Calculated properties

Compound; Space group; Functional; Density of states within about 0.2 eV of the Fermi level [states/eV per atom]
Zr2Rh4AlSb; R-3m; GGA-PBEsol; 0.419